- cubic ordered Mg0.5Zn0.5Ni2 (space group F-43m): HSE06 hybrid DFT electronic DOS in a window of about ±0.4 eV centered on the Fermi energy 0.625 states/eV per atom
- purple plague (AuAl2) (space group Fm-3m), Mn substituting for Al, 1 in 16: DFT-LDA electronic DOS in a window of about ±0.4 eV centered on the Fermi energy 0.342 states/eV per atom, spin polarization ratio near the Fermi energy -3.76 %, total spin magnetic moment of the cell 3.74 Bohr magnetons, maximum site-projected spin moment 3.885 Bohr magnetons
- orthorhombic RuCo2PtAl4 (space group Cmmm), Al_Ru⁰ defect, 32-atom simulation cell: HSEsol electronic DOS in a window of about ±0.4 eV centered on the Fermi energy 0.226 states/eV per atom, spin polarization ratio near the Fermi energy 12.07 %, total spin magnetic moment of the cell 5.057 Bohr magnetons, maximum site-projected spin moment 1.094 Bohr magnetons
- ZrV2SnSe8 (space group P2/m), Ta substituting for V (site 1 of 2), 1 in 4: SOGGA electronic DOS in a window of about ±0.4 eV centered on the Fermi energy 0.535 states/eV per atom, spin polarization ratio near the Fermi energy 49.19 %, total spin magnetic moment of the cell 3.607 Bohr magnetons, maximum site-projected spin moment 1.607 Bohr magnetons
- tetragonal Ir3PtAl4 (space group P4/mmm), H_i⁰ defect, 32-atom simulation cell: MVS electronic DOS in a window of about ±0.4 eV centered on the Fermi energy 0.162 states/eV per atom
- tetragonal Zr4GaSb (space group P4/mcc), Al_Ga defect, 1 out of 4: HSE06 hybrid DFT electronic DOS in a window of about ±0.4 eV centered on the Fermi energy 0.502 states/eV per atom
- La12In3Ga (space group P4/mmm), Zr substituting for La (site 3 of 5), 1 in 24: r2SCAN meta-GGA electronic DOS in a window of about ±0.4 eV centered on the Fermi energy 1.112 states/eV per atom
- rhombohedral Be17Hf2 (space group R-3m), V_Be⁰ defect (12-fold site), 38-atom simulation cell: r2SCAN+SOC electronic DOS in a window of about ±0.4 eV centered on the Fermi energy 0.176 states/eV per atom
- trigonal Ga5Al3N5P3 (space group P3m1): vdW-DF3-opt2 electronic DOS in a window of about ±0.4 eV centered on the Fermi energy 0.063 states/eV per atom
- trigonal ordered Hf0.5Ti0.5As0.5P0.5 (space group P-3m1): r2SCAN meta-GGA electronic DOS in a window of about ±0.4 eV centered on the Fermi energy 0.335 states/eV per atom
- Ca5In (space group P4/mmm), neutral In interstitial, 24-atom cell: HSE06 hybrid DFT electronic DOS in a window of about ±0.4 eV centered on the Fermi energy 0.707 states/eV per atom
- tetragonal NiRh2S4 (space group I4_1/amd), Bi_Ni defect, 1 out of 4: r2SCAN meta-GGA electronic DOS in a window of about ±0.4 eV centered on the Fermi energy 0.540 states/eV per atom
- monoclinic Ta3WCu4Al4 (space group Cm), V_Ta⁰ defect (next to 5 Al, 7 Cu, 3 Ta and 1 W), 36-atom simulation cell: OFR2 electronic DOS in a window of about ±0.4 eV centered on the Fermi energy 0.470 states/eV per atom
- rock-salt HfN (space group Fm-3m), Li_Hf defect, 25% Li doping: DFT (PBEsol) electronic DOS in a window of about ±0.4 eV centered on the Fermi energy 0.119 states/eV per atom
- hexagonal Zr3CoNi2Al3 (space group P-62m): r2SCAN meta-GGA electronic DOS in a window of about ±0.4 eV centered on the Fermi energy 0.642 states/eV per atom
- Ta3Mo (space group Immm): HSE06 hybrid DFT electronic DOS in a window of about ±0.4 eV centered on the Fermi energy 0.775 states/eV per atom
- tetragonal ScHf5Si4 (space group P4/m): r2SCAN meta-GGA electronic DOS in a window of about ±0.4 eV centered on the Fermi energy 0.668 states/eV per atom
- orthorhombic ordered MnMo0.5W0.5PtNi (space group Fmmm): vdW-DF2 (remark: doubtful) electronic DOS in a window of about ±0.4 eV centered on the Fermi energy 0.880 states/eV per atom, spin polarization ratio near the Fermi energy -15.38 %, maximum site-projected spin moment 1.554 Bohr magnetons
- orthorhombic TiCoAl (space group Cmcm): HSE12s electronic DOS in a window of about ±0.4 eV centered on the Fermi energy 0.381 states/eV per atom
- hexagonal Zr5Sn3C (space group P6_3/mcm), Pb_Sn defect, 1 out of 12: DFT-LDA electronic DOS in a window of about ±0.4 eV centered on the Fermi energy 0.571 states/eV per atom
- orthorhombic TaNb2Ru5 (space group Pbam): r2SCAN meta-GGA electronic DOS in a window of about ±0.4 eV centered on the Fermi energy 0.505 states/eV per atom
- tetragonal CuO (space group P4_2/mmc), P_O defect, 5% P doping: r2SCAN meta-GGA electronic DOS in a window of about ±0.4 eV centered on the Fermi energy 0.508 states/eV per atom
- tetragonal Sc2Pt4ZnSi3 (space group P-4m2): r2SCAN+SOC electronic DOS in a window of about ±0.4 eV centered on the Fermi energy 0.512 states/eV per atom
- LaIrSbO6 (space group P312): r2SCAN-L electronic DOS in a window of about ±0.4 eV centered on the Fermi energy 0.452 states/eV per atom, spin polarization ratio near the Fermi energy -55.78 %, maximum site-projected spin moment 0.595 Bohr magnetons
- B11 TiAg: TPSS electronic DOS in a window of about ±0.4 eV centered on the Fermi energy 0.594 states/eV per atom
- cubic Hf4Co7Ge6 (space group Im-3m), Pb_Ge defect, 1 out of 12: HSE06 hybrid DFT electronic DOS in a window of about ±0.4 eV centered on the Fermi energy 0.391 states/eV per atom
- Al4Zr2C5 (space group R-3m), La substituting for Zr, 1 in 8: DFT (PBEsol) electronic DOS in a window of about ±0.4 eV centered on the Fermi energy 0.218 states/eV per atom
- tetragonal Ti2WMn3 (space group P4/mmm), Fe_Mn defect (8-fold site), 8.33% Fe doping: DFT (PBEsol) (remark: doubtful: the average over energy may be far from the value at the Fermi level itself, and can even change the other way) electronic DOS in a window of about ±0.4 eV centered on the Fermi energy 0.655 states/eV per atom
- rhombohedral Y8SiTe3Se3 (space group R-3m), S_Se defect, 1 out of 6: r2SCAN+SOC electronic DOS in a window of about ±0.4 eV centered on the Fermi energy 0.424 states/eV per atom
- trigonal Ti3TaAl2C2 (space group P3m1), B_C defect (next to 6 Ti), 25% B doping: DFT-LDA electronic DOS in a window of about ±0.4 eV centered on the Fermi energy 0.484 states/eV per atom
- BaFe2C2 (space group I4/mmm), Al substituting for Fe, 1 in 10: DFT-LDA electronic DOS in a window of about ±0.4 eV centered on the Fermi energy 0.618 states/eV per atom
- TiAl2 (space group I41/amd): DFT (PBEsol) electronic DOS in a window of about ±0.4 eV centered on the Fermi energy 0.457 states/eV per atom